Computed values

r²SCAN run on L12 Fe3Ga (Pm-3m) finished: mean αL (1000 K) = 14.4 ×10⁻⁶ K⁻¹, mean αL (1300 K) = 14.8 ×10⁻⁶ K⁻¹
r²SCAN run on antipolar orthorhombic HfO2 finished: mean αL (100 K) = 2.2 ×10⁻⁶ K⁻¹, mean αL (200 K) = 4.5 ×10⁻⁶ K⁻¹, mean αL (300 K) = 5.7 ×10⁻⁶ K⁻¹, mean αL (400 K) = 6.4 ×10⁻⁶ K⁻¹, mean αL (500 K) = 6.8 ×10⁻⁶ K⁻¹, mean αL (700 K) = 7.1 ×10⁻⁶ K⁻¹; vs observed: HfO2 (monoclinic, P21/c): linear thermal expansion coefficient = 5.8 10⁻⁶/K (ceramic, mean up to the upper temperature)
r²SCAN run on C54 TiSi2 (Fddd) finished: mean αL (100 K) = 3.5 ×10⁻⁶ K⁻¹, mean αL (200 K) = 8.0 ×10⁻⁶ K⁻¹, mean αL (300 K) = 9.6 ×10⁻⁶ K⁻¹, mean αL (400 K) = 10.2 ×10⁻⁶ K⁻¹, mean αL (500 K) = 10.6 ×10⁻⁶ K⁻¹, mean αL (700 K) = 10.9 ×10⁻⁶ K⁻¹; vs observed: linear thermal expansion coefficient = 10.5 10⁻⁶/K (293 to 1343 K)
r²SCAN run on LaCrOS2 (Pnma) finished: mean αL (100 K) = 5.3 ×10⁻⁶ K⁻¹, mean αL (200 K) = 8.6 ×10⁻⁶ K⁻¹, mean αL (300 K) = 9.8 ×10⁻⁶ K⁻¹, mean αL (400 K) = 10.3 ×10⁻⁶ K⁻¹, mean αL (500 K) = 10.5 ×10⁻⁶ K⁻¹, mean αL (700 K) = 10.8 ×10⁻⁶ K⁻¹
r²SCAN run on GdCu2O4 (C2/c) finished: mean αL (1000 K) = 8.6 ×10⁻⁶ K⁻¹, mean αL (1300 K) = 8.7 ×10⁻⁶ K⁻¹
r²SCAN+rVV10 run on 2H-NbSe2 (P63/mmc) finished: mean αL (100 K) = 6.6 ×10⁻⁶ K⁻¹, mean αL (200 K) = 8.4 ×10⁻⁶ K⁻¹, mean αL (300 K) = 8.8 ×10⁻⁶ K⁻¹, mean αL (400 K) = 9.0 ×10⁻⁶ K⁻¹, mean αL (500 K) = 9.0 ×10⁻⁶ K⁻¹, mean αL (700 K) = 8.9 ×10⁻⁶ K⁻¹
r²SCAN run on chalcopyrite CuInS2 (I-42d) finished: mean αL (1000 K) = 10.2 ×10⁻⁶ K⁻¹, mean αL (1300 K) = 10.2 ×10⁻⁶ K⁻¹
r²SCAN run on CaFe2O4-type BaGd2O4 finished: mean αL (1000 K) = 11.3 ×10⁻⁶ K⁻¹
r²SCAN run on LaPd (Cmcm) finished: mean αL (1000 K) = 13.5 ×10⁻⁶ K⁻¹
r²SCAN run on Ag2CuSbS4 (I-42m) finished: mean αL (1000 K) = 9.2 ×10⁻⁶ K⁻¹, mean αL (1300 K) = 9.3 ×10⁻⁶ K⁻¹
r²SCAN run on CoSn (P6/mmm) finished: mean αL (100 K) = 7.3 ×10⁻⁶ K⁻¹, mean αL (200 K) = 10.4 ×10⁻⁶ K⁻¹, mean αL (300 K) = 11.2 ×10⁻⁶ K⁻¹, mean αL (400 K) = 11.5 ×10⁻⁶ K⁻¹, mean αL (500 K) = 11.6 ×10⁻⁶ K⁻¹, mean αL (700 K) = 11.8 ×10⁻⁶ K⁻¹
r²SCAN run on Co2FeAl (Fm-3m) finished: mean αL (100 K) = 4.0 ×10⁻⁶ K⁻¹, mean αL (200 K) = 7.9 ×10⁻⁶ K⁻¹, mean αL (300 K) = 9.2 ×10⁻⁶ K⁻¹, mean αL (400 K) = 9.9 ×10⁻⁶ K⁻¹, mean αL (500 K) = 10.2 ×10⁻⁶ K⁻¹, mean αL (700 K) = 10.7 ×10⁻⁶ K⁻¹
r²SCAN run on YInO3 (P63cm) finished: mean αL (100 K) = 2.3 ×10⁻⁶ K⁻¹, mean αL (200 K) = 5.3 ×10⁻⁶ K⁻¹, mean αL (300 K) = 6.8 ×10⁻⁶ K⁻¹, mean αL (400 K) = 7.5 ×10⁻⁶ K⁻¹, mean αL (500 K) = 7.8 ×10⁻⁶ K⁻¹, mean αL (700 K) = 8.2 ×10⁻⁶ K⁻¹
r²SCAN run on ScNiGa2 (Cmcm) finished: mean αL (100 K) = 7.8 ×10⁻⁶ K⁻¹, mean αL (200 K) = 11.4 ×10⁻⁶ K⁻¹, mean αL (300 K) = 12.4 ×10⁻⁶ K⁻¹, mean αL (400 K) = 12.8 ×10⁻⁶ K⁻¹, mean αL (500 K) = 13.0 ×10⁻⁶ K⁻¹, mean αL (700 K) = 13.1 ×10⁻⁶ K⁻¹
r²SCAN+U run on Ba2NiWO6 (Fm-3m) finished: mean αL (1000 K) = 11.9 ×10⁻⁶ K⁻¹, mean αL (1300 K) = 12.0 ×10⁻⁶ K⁻¹
r²SCAN run on chalcopyrite ZnSiAs2 finished: mean αL (1000 K) = 7.5 ×10⁻⁶ K⁻¹, mean αL (1300 K) = 7.5 ×10⁻⁶ K⁻¹
r²SCAN run on SC16 GaAs finished: mean αL (1000 K) = 9.4 ×10⁻⁶ K⁻¹, mean αL (1300 K) = 9.4 ×10⁻⁶ K⁻¹
r²SCAN run on TiCuSn (P63mc) finished: mean αL (100 K) = 4.4 ×10⁻⁶ K⁻¹, mean αL (200 K) = 7.3 ×10⁻⁶ K⁻¹, mean αL (300 K) = 8.1 ×10⁻⁶ K⁻¹, mean αL (400 K) = 8.4 ×10⁻⁶ K⁻¹, mean αL (500 K) = 8.6 ×10⁻⁶ K⁻¹, mean αL (700 K) = 8.9 ×10⁻⁶ K⁻¹
r²SCAN run on MgPtSi (Pnma) finished: mean αL (100 K) = 8.7 ×10⁻⁶ K⁻¹, mean αL (200 K) = 12.4 ×10⁻⁶ K⁻¹, mean αL (300 K) = 13.7 ×10⁻⁶ K⁻¹, mean αL (400 K) = 14.2 ×10⁻⁶ K⁻¹, mean αL (500 K) = 14.5 ×10⁻⁶ K⁻¹, mean αL (700 K) = 14.7 ×10⁻⁶ K⁻¹
r²SCAN+U run on BaFe2O4 (Cmc21) finished: mean αL (1000 K) = 10.9 ×10⁻⁶ K⁻¹
r²SCAN run on stannite Cu2HgSnSe4 (I-42m) finished: mean αL (100 K) = 5.9 ×10⁻⁶ K⁻¹, mean αL (200 K) = 8.9 ×10⁻⁶ K⁻¹, mean αL (300 K) = 9.7 ×10⁻⁶ K⁻¹, mean αL (400 K) = 10.0 ×10⁻⁶ K⁻¹, mean αL (500 K) = 10.1 ×10⁻⁶ K⁻¹, mean αL (700 K) = 10.3 ×10⁻⁶ K⁻¹
r²SCAN run on Ca5P8 (C2/m) finished: mean αL (1000 K) = 13.3 ×10⁻⁶ K⁻¹
r²SCAN run on MgZn3Se4 (P-43m) finished: mean αL (100 K) = 3.4 ×10⁻⁶ K⁻¹, mean αL (200 K) = 6.5 ×10⁻⁶ K⁻¹, mean αL (300 K) = 7.4 ×10⁻⁶ K⁻¹, mean αL (400 K) = 7.8 ×10⁻⁶ K⁻¹, mean αL (500 K) = 8.0 ×10⁻⁶ K⁻¹, mean αL (700 K) = 8.1 ×10⁻⁶ K⁻¹
r²SCAN+U run on LuNiO3 perovskite (P21/c) finished: mean αL (100 K) = 3.3 ×10⁻⁶ K⁻¹, mean αL (200 K) = 6.6 ×10⁻⁶ K⁻¹, mean αL (300 K) = 8.4 ×10⁻⁶ K⁻¹, mean αL (400 K) = 9.3 ×10⁻⁶ K⁻¹, mean αL (500 K) = 9.8 ×10⁻⁶ K⁻¹, mean αL (700 K) = 10.2 ×10⁻⁶ K⁻¹